{"compound": "K2NaGaI4", "space_group": "P2/m", "method": "PBEsol", "remark": "without LO-TO splitting", "highest zone-center phonon frequency [cm-1]": 140}
{"compound": "SnPtGe", "space_group": "F-43m, No. 216", "method": "SOGGA", "remark": "without LO-TO splitting", "highest zone-center phonon frequency [cm-1]": 164}
{"compound": "Mg2La3Sn", "space_group": "Cmmm", "method": "PBEsol", "remark": "without LO-TO splitting", "highest zone-center phonon frequency [cm-1]": 198}
{"compound": "wurtzite magnesium telluride", "space_group": "P6_3mc, No. 186", "system": "1 GPa", "method": "PBEsol", "remark": "without LO-TO splitting", "highest zone-center phonon frequency [cm-1]": 270}
{"compound": "ferroselite (iron diselenide)", "system": "+1% (010) biaxial strain", "method": "r2SCAN", "remark": "without LO-TO splitting", "highest zone-center phonon frequency [cm-1]": 311}
{"compound": "TiAlH6", "space_group": "R-3", "method": "r2SCAN", "remark": "doubtful: it relaxed to a cell whose proportions differ from the given one's by over 8%; without LO-TO splitting", "highest zone-center phonon frequency [cm-1]": 1917}
{"compound": "Ti2Ge5C7", "space_group": "R3m, No. 160", "system": "+2.4% (0001) biaxial strain", "method": "r2SCAN", "remark": "without LO-TO splitting", "highest zone-center phonon frequency [cm-1]": 763}
{"compound": "stannous oxalate", "space_group": "C2/c, No. 15", "method": "rVV10", "remark": "without LO-TO splitting", "highest zone-center phonon frequency [cm-1]": 1550}